ordered Mg0.5Zn0.5O (P3m1, trigonal)
functional: r²SCAN
energy difference ΔE with respect to the Cm phase: -0.710 meV/atom

FeZnPb2O6 (R3)
functional: GGA-PBEsol
cell volume per atom: 12 Å3/atom